Formula	Space group	Theory	Result
tetragonal PdAlCr4S8	I-4m2	r²SCAN	elastic modulus c11 164 GPa; elastic modulus c12 72.1 GPa; elastic modulus c13 68.8 GPa; elastic modulus c33 128 GPa; elastic modulus c44 41.4 GPa; elastic modulus c66 43.6 GPa
CaCu(SeO3)2	C2/c	r²SCAN	elastic modulus c11 69.7 GPa; elastic modulus c12 32.1 GPa; elastic modulus c13 39.5 GPa; elastic modulus c22 126 GPa; elastic modulus c23 55.2 GPa; elastic modulus c33 107 GPa
tetragonal MnAu6Ge	I4/mmm	r²SCAN	elastic modulus c11 158 GPa; elastic modulus c12 73.6 GPa; elastic modulus c13 123 GPa; elastic modulus c33 178 GPa; elastic modulus c44 14.2 GPa; elastic modulus c66 0.4 GPa
hexagonal YRh6P4	P-6	r²SCAN	elastic modulus c11 330 GPa; elastic modulus c12 131 GPa; elastic modulus c13 137 GPa; elastic modulus c33 241 GPa; elastic modulus c44 0.0 GPa
K2Cu(C2O4)2·4H2O	P21/c	r2SCAN+rVV10	elastic modulus c44 13.4 GPa; elastic modulus c55 11.5 GPa; elastic modulus c66 13.9 GPa; elastic modulus c15 -0.9 GPa; elastic modulus c25 4.3 GPa; elastic modulus c35 -1.9 GPa
monoclinic ordered CaSe0.2S0.8	C2/m	r²SCAN	elastic modulus c46 -7.5 GPa
orthorhombic ZnGaSnSb3	Imm2	r2SCAN+rVV10	elastic modulus c44 36.4 GPa; elastic modulus c55 36.5 GPa; elastic modulus c66 19.9 GPa
monoclinic MgMnV4O12	C2	r2SCAN+U	elastic modulus c46 -3.8 GPa
monoclinic CaPtZn11	C2/m	r²SCAN	elastic modulus c11 131 GPa; elastic modulus c12 64.4 GPa; elastic modulus c13 74.3 GPa; elastic modulus c22 137 GPa; elastic modulus c23 76.1 GPa; elastic modulus c33 134 GPa
orthorhombic HfAsS	Immm	r²SCAN	elastic modulus c44 62.1 GPa; elastic modulus c55 90.6 GPa; elastic modulus c66 54.9 GPa
monoclinic BaSn2O2(OH)2	P21/m	r2SCAN+rVV10	elastic modulus c46 -5.9 GPa
trigonal Ag2Sc2ZrS6	P-31m	r²SCAN	elastic modulus c11 134 GPa; elastic modulus c12 45.8 GPa; elastic modulus c13 36.1 GPa; elastic modulus c33 97.0 GPa; elastic modulus c44 7.1 GPa; elastic modulus c15 -4.1 GPa
CsCl-type SmCd	Pm-3m	r²SCAN	elastic modulus c11 70.0 GPa; elastic modulus c12 49.4 GPa; elastic modulus c44 36.9 GPa
Sc2TiRh3	Cmmm	r²SCAN	elastic modulus c11 232 GPa; elastic modulus c12 109 GPa; elastic modulus c13 127 GPa; elastic modulus c22 222 GPa; elastic modulus c23 137 GPa; elastic modulus c33 232 GPa
Cs2Cu3SnF12	P21/c	r²SCAN	elastic modulus c44 17.4 GPa; elastic modulus c55 19.7 GPa; elastic modulus c66 19.0 GPa; elastic modulus c15 -2.2 GPa; elastic modulus c25 -6.0 GPa; elastic modulus c35 -8.7 GPa
monoclinic BaMgB2O5	C2	r²SCAN	elastic modulus c46 0.7 GPa